DFT results

DFT-PBEsol run on Al1 B2 Ga5 In2 P10 (Cm, #8) finished: energy of mixing from InGa3BP5 and InAl3BP5 in the R3m structure = 1.031 meV/atom
PBE0 run on Al2 B1 Ga1 In1 P5 (Cm, #8) (remark: doubtful: it includes the strain energy of another functional's geometry) finished: energy of mixing from InGa3BP5 and InAl3BP5 in the R3m structure = 2.711 meV/atom